Computed values

ordered In0.3Ga0.1Al0.6As0.6Sb0.4 (space group #5) by r²SCAN => calculated electronic band gap 1.09 eV
SnSb2Te4 (space group #166), +1.5% uniaxial deformation along [1-100] by rev-vdW-DF2 (remark: doubtful: the gap is so narrow that the bands may be crossed or inverted) => calculated electronic band gap 0.03 eV